Computed values

Formula; Theory; Remark; Result
Pm-3m TaIr3(100) on P63/mmc GaSe(0001); r²SCAN+rVV10 with HSE06 band edges; this method failed a lab check: a barrier's change between two metals on one substrate; "Φ_Bn 0.779 eV; Φ_Bp 1.01 eV"
TiSi contact on CdSe(0001); r²SCAN with HSE06 band edges; "this method failed a lab check: a barrier's change between two contacts on one III–V crystal; this method failed a lab check: a barrier's change between two nitrides or other such compounds on Si or Ge"; "Φ_Bn -0.331 eV; Φ_Bp 1.75 eV"
Fm-3m HoTe(100) on Fm-3m MnO(100); r²SCAN+rVV10 with HSE06 band edges; "this method failed a lab check: a barrier's change between two metals on one substrate; 4f levels left out"; "Φ_Bn 0.0903 eV; Φ_Bp 2.92 eV"
film of MoP(0001) on Mg2GeO4(111); r²SCAN+rVV10 with HSE06 band edges; this method failed a lab check: a barrier's change between two metals on one substrate; "Φ_Bn 2.12 eV; Φ_Bp 3.13 eV"
TiTe2/monolayer α-In2Se3 (octahedral In down) junction; r²SCAN+rVV10 with HSE06 band edges; this method failed a lab check: a barrier's change between two contacts, against spectra; "Φ_Bn -0.102 eV; Φ_Bp 1.64 eV"
film of WC(10-10) on Mg2SiO4(100); r²SCAN+rVV10 with HSE06 band edges; this method failed a lab check: a barrier's change between two metals on one substrate; "Φ_Bn 4.83 eV; Φ_Bp 1.95 eV"
Pm-3m NdHg(111) on P3121 GaPO4(0001); r²SCAN+rVV10 with HSE06 band edges; "this method failed a lab check: a barrier's change between two metals on one substrate; 4f levels left out"; "Φ_Bn 1.61 eV; Φ_Bp 5.10 eV"
film of FePt(101) on IrF3(11-20); r²SCAN+rVV10 with HSE06 band edges; this method failed a lab check: a barrier's change between two metals on one substrate; "Φ_Bn 2.29 eV; Φ_Bp 0.937 eV"
GaN covered by a-B2Si2O7; r²SCAN with hybrid band edges; "a learned potential made the glass; this method failed a lab check: barrier for electrons"; conduction band discontinuity (barrier for electrons) 4.14 eV
film of Ca(100) on Ge(100), lattice match 2; r²SCAN+rVV10 with HSE06 band edges; this method failed a lab check: a barrier's change between two metals on one substrate; "Φ_Bn 0.155 eV; Φ_Bp 0.516 eV"
film of CoGa(111) on MnTe(0001); r²SCAN+rVV10 with HSE06 band edges; this method failed a lab check: a barrier's change between two metals on one substrate; "Φ_Bn 1.18 eV; Φ_Bp -0.110 eV"
Y on CdZnTe2(001); r²SCAN with HSE06 band edges; "this method failed a lab check: a barrier's change between two contacts on one III–V crystal; this method failed a lab check: a barrier's change between two nitrides or other such compounds on Si or Ge"; "Φ_Bn -0.0112 eV; Φ_Bp 1.49 eV"
Pm-3m Ni3Si(110) on Fm-3m ZrO2(110); r²SCAN+rVV10 with HSE06 band edges; this method failed a lab check: a barrier's change between two metals on one substrate; "Φ_Bn 1.61 eV; Φ_Bp 3.38 eV"
GaN covered by a-Sn0.8Ga0.2O1.9; r²SCAN with hybrid band edges; "a learned potential made the glass; this method failed a lab check: barrier for electrons"; conduction band discontinuity (barrier for electrons) -1.12 eV
In(101) in contact with scheelite-structured CaWO4(001); r²SCAN+rVV10 with HSE06 band edges; -; Φ_Bn 1.02 eV
film of TiSi2(111) [Fddd] on MgO(100); r²SCAN+rVV10 with HSE06 band edges; this method failed a lab check: a barrier's change between two metals on one substrate; "Φ_Bn 3.38 eV; Φ_Bp 3.31 eV"
film of TiN(100) on TiPtSn(110); r²SCAN+rVV10 with HSE06 band edges; this method failed a lab check: a barrier's change between two metals on one substrate; "Φ_Bn 0.915 eV; Φ_Bp 0.291 eV"
Cr3Si contact on CdS(10-10); r²SCAN with HSE06 band edges; "this method failed a lab check: a barrier's change between two contacts on one III–V crystal; this method failed a lab check: a barrier's change between two nitrides or other such compounds on Si or Ge"; "Φ_Bn 0.148 eV; Φ_Bp 2.02 eV"
film of NiB(010) on BaS(100); r²SCAN+rVV10 with HSE06 band edges; this method failed a lab check: a barrier's change between two metals on one substrate; "Φ_Bn 1.21 eV; Φ_Bp 1.85 eV"
film of Pd(100) on CdZnTe2(001) [zincblende (100)]; r²SCAN+rVV10 with HSE06 band edges; this method failed a lab check: a barrier's change between two metals on one substrate; "Φ_Bn 0.696 eV; Φ_Bp 0.833 eV"
film of RhSi(110) on LaInO3(100); r²SCAN+rVV10 with HSE06 band edges; this method failed a lab check: a barrier's change between two metals on one substrate; "Φ_Bn 1.11 eV; Φ_Bp 3.24 eV"
film of Al(110) on ThCu2P2(0001); r²SCAN+rVV10 with HSE06 band edges; this method failed a lab check: a barrier's change between two metals on one substrate; "Φ_Bn -0.198 eV; Φ_Bp 0.548 eV"
Fm-3m Fe3Si(100) on Fm-3m SrO(100); r²SCAN+rVV10 with HSE06 band edges; this method failed a lab check: a barrier's change between two metals on one substrate; "Φ_Bn 1.77 eV; Φ_Bp 3.00 eV"
film of YH2(110) on Gd2O3(110); r²SCAN+rVV10 with HSE06 band edges; "this method failed a lab check: a barrier's change between two metals on one substrate; 4f levels left out"; "Φ_Bn 0.932 eV; Φ_Bp 4.46 eV"
HfTe2/monolayer ZrSe2 junction; r²SCAN+rVV10 with HSE06 band edges; this method failed a lab check: a barrier's change between two contacts, against spectra; "Φ_Bn 0.241 eV; Φ_Bp 0.801 eV"
Mg contact on CdZnTe2(110); r²SCAN with HSE06 band edges; "this method failed a lab check: a barrier's change between two contacts on one III–V crystal; this method failed a lab check: a barrier's change between two nitrides or other such compounds on Si or Ge"; "Φ_Bn 0.294 eV; Φ_Bp 1.18 eV"
I4/m Hf5Te4(110) on P-6m2 InSe(0001); r²SCAN+rVV10 with HSE06 band edges; this method failed a lab check: a barrier's change between two metals on one substrate; "Φ_Bn -0.300 eV; Φ_Bp 1.40 eV"
film of Ti3Se4(10-10) on ScAlN2(110) [wurtzite (10-10)]; r²SCAN+rVV10 with HSE06 band edges; this method failed a lab check: a barrier's change between two metals on one substrate; "Φ_Bn 1.38 eV; Φ_Bp 2.83 eV"
MnSi contact on SiGe(001); r²SCAN with HSE06 band edges; -; "Φ_Bn 0.669 eV; Φ_Bp 0.365 eV"
Os(0001) in contact with monoclinic tungsten trioxide-structured WO3(010); r²SCAN+rVV10 with HSE06 band edges; -; Φ_Bn 0.0663 eV
Rh(100)/monolayer WSe2 junction; r²SCAN+rVV10 with HSE06 band edges; this method failed a lab check: a barrier's change between two contacts, against spectra; "Φ_Bn 0.951 eV; Φ_Bp 0.798 eV"
film of Pt(100) on Ba2MgWO6(100); r²SCAN+rVV10 with HSE06 band edges; this method failed a lab check: a barrier's change between two metals on one substrate; "Φ_Bn 1.30 eV; Φ_Bp 2.98 eV"